Calculated properties

* substitutional Pt on the Ti site 1.3 Å below the Si-terminated C49-TiSi2(021) surface, axes a < c < b, Pt relaxes off the site: rev-vdW-DF2 (remark: the real surface would probably be partly covered by its own adatoms) vertical position of Pt above the clean surface's outermost atoms -0.22 Å, Δr(Pt) relative to the lattice site 1.29 Å, closest platinum–silicon contact distance 2.37 Å, q_Bader(Pt) -1.19 e, largest atomic displacement in the host lattice 0.93 Å
* the gas-phase reaction SiH2Br2 + NH3 → SiHBr2(NH2) + H2: ωB97M(2)//PBE0-D3(BJ) reaction enthalpy change, ΔH_rxn (298 K) -55.9 kJ/mol